Simulation summary

[DFT (r2SCAN)] underdense amorphous InGaZnO4 of density 5.53 g/cm³, Zn atom (neighbours O at 1.94 and 1.97 Å; H at 1.64 Å; nearest metal Zn at 2.45 Å; 1.45 Å from the defect) at an O vacancy holding one H (charge 0; as H on metal; the missing O was bonded to 1 In and 2 Zn; nearest metals Zn at 1.5 Å, Zn at 2.2 Å, In at 2.3 Å, Ga at 3.0 Å and Zn at 3.4 Å) (remark: a learned potential made the glass; it may ionize in a larger cell; this form is never the stable one in HSE06): l = 0 component of the spin population in the atom's PAW augmentation sphere = 0.032 electrons, p-electron spin moment of the atom within its PAW sphere = 0.056 electrons, d-orbital spin population in the atom's PAW sphere = 0.019 electrons
[LAK on r²SCAN geometries] amorphous multicomponent oxide with In, Ga and Zn cations in a mole ratio of 2:3:1, Ga atom (neighbours O at 1.82, 1.84 and 1.85 Å; nearest metal In at 2.96 Å; 2.19 Å from the defect) at an O vacancy with one H 4.0 Å away (charge 0; as H on metal; the missing O was bonded to 2 In and 2 Ga; the metals nearest to the vacant site are In at 1.7 Å, Zn at 1.8 Å, Ga at 2.2 Å, Ga at 3.2 Å and Ga at 3.6 Å) (remark: a learned potential made the glass; it may ionize in a larger cell; this form is never the stable one in HSE06): l = 0 component of the spin population in the atom's PAW augmentation sphere = 0.033 electrons, p-electron spin moment of the atom within its PAW sphere = 0.054 electrons, d-orbital spin population in the atom's PAW sphere = 0.020 electrons